Computed values

Crystal & Case & Functional & Remark & Result \\
\hline
rutile-structured TiO$_2$ with 2 aluminum substituted for titanium and 1 missing oxygen atom per 8 formula units & most stable candidate in the search, +2% biaxially strained (100) layer with P1 symmetry, rutile prototype axes & PBEsol & not checked against measurements; undoped rutile TiO2 comes out much too soft; includes local shifts around the defects & mean polar displacement of Ti along a 0.045 Å; mean polar displacement of Ti along b 0.051 Å; mean polar displacement of Ti along c 0.064 Å \\
monoclinic Ga$_2$O$_3$ & (V$_\text{Ga}$ + Si$_\text{Ga}$) complex, charge -1, spin 1/2, on the Ga site with 4 O at a mean 1.84 Å and the Ga site with 4 O at a mean 1.84 Å, about Cs symmetry, nucleus: Ga with 4 O at 1.83 to 1.87 Å, 4.14 Å from the atom with the most spin, mean of 2 alike & r2SCAN on HSE06 geometries & this charge is never the stable one & net spin on the atom (in its Voronoi cell) 0.000 electrons \\